{"compound": "orthorhombic ordered Ge₀.₂₅Sn₀.₇₅O₂", "space_group": "Pmmm, no. 47", "method": "evGW@r²SCAN", "calculated Eg (direct) [eV]": 3.274}
{"compound": "monoclinic BaCuYSe₃", "space_group": "P2₁/m, no. 11", "method": "HSEsol", "calculated Eg (direct) [eV]": 1.373}